Computed values

## Ru4 adsorbed on NH2-terminated α-cristobalite SiO2(101) with 4.9 groups per nm²
r2SCAN+rVV10 results
remark: the surface is metastable, as it has a lower form; this method missed its lab check; reactions weren't searched for, so a lower one may exist
energy of the surface-bond-breaking configuration relative to the lowest-energy intact configuration: -1.47 eV